We ran PBEsol on Ti₆RhNi₅(100) surface (C2/m) (12.7 Å slab) and found that its average DOS within approximately ±0.2 eV of the Fermi level is 1.170 states/eV per atom.
When La₃GeS₂(001) surface (Immm) (12.5 Å slab) is calculated with r2SCAN+rVV10, the average DOS within approximately ±0.2 eV of the Fermi level is 0.340 states/eV per atom.
When La₂IrAg (R3̄m) is calculated with vdW-DF-cx (remark: doubtful), the average DOS within approximately ±0.2 eV of the Fermi level is 0.415 states/eV per atom.
When SrNi2Sb2 (P4/nmm) is calculated with LDA, the average DOS within approximately ±0.2 eV of the Fermi level is 0.634 states/eV per atom.
We ran PBEsol on Sn4PSe3 (I4/mmm) and found that its average DOS within approximately ±0.2 eV of the Fermi level is 0.414 states/eV per atom, its modulus of rigidity (Hill average) is 26.72 GPa, its VRH-averaged elastic modulus E is 69.89 GPa, its elastic tensor component C11 is 142.1 GPa, its elastic tensor component C12 is 28.18 GPa and its elastic tensor component C13 is 19.20 GPa.
When the (100) surface of V2WSi2 (P4/mbm) (19.3 Å film) is calculated with HSE06, the average DOS within approximately ±0.2 eV of the Fermi level is 0.428 states/eV per atom.
When Ca₂YZn₃(110) surface (P4/mmm) (7.6 Å slab) is calculated with LDA (remark: doubtful), the average DOS within approximately ±0.2 eV of the Fermi level is 1.030 states/eV per atom.
We ran PBEsol on the (112̄0) facet of Sc₂C (discandium carbide) (R3̄m) (13.2 Å slab) and found that its average DOS within approximately ±0.2 eV of the Fermi level is 0.780 states/eV per atom.